Crystal; Space group; Theory; Result
rubidium metavanadate; Pbcm; r²SCAN; "mean Bader basin volume (Rb) 25.1 Å³; mean Bader basin volume (V) 7.7 Å³; mean Bader basin volume (O) 17.7 Å³"
scandium titanium nitride ScTi3N4; Cmmm; r²SCAN; "mean Bader basin volume (Sc) 8.2 Å³; mean Bader basin volume (Ti) 7.9 Å³; mean Bader basin volume (N) 11.8 Å³"